crystal; symmetry; functional; remark; total magnetic moment per atom [μB per atom]
MgZn2-type SmRu2; -; DFT-PBE; 4f moments left out; 0.00
Li-Ni-Al compound LiNi2Al3; P-3m1, #164; DFT-r2SCAN; -; 0.00
lutetium platinum silicide LuPtSi; P-62m, #189; DFT-PBE; -; 0.00
Eu2SbI; R-3m; r2SCAN+rVV10; the magnetic order is undecided; 0.00
Li-Y-Mg-Co compound LiY4MgCo4; P4/mbm, #127; DFT-r2SCAN; -; 0.00
Cs2Ge2I3Br3; R3m; r2SCAN+rVV10; -; 0.00
ZrTeCl2; Pnma, #62; DFT-r2SCAN; -; 0.00
titanium oxide Ti2O3; Fddd, #70; DFT-r2SCAN; the magnetic order is undecided; 0.13
NiCoAlO4; P4122; r2SCAN+U; -; 0.00
ScRhAs; F-43m; DFT-r2SCAN; -; 0.00
ZnBrCl; Pmm2, #25; r2SCAN+rVV10; -; 0.00
manganese iron hydride MnFeH2; P4/mmm, #123; DFT-r2SCAN; -; 1.44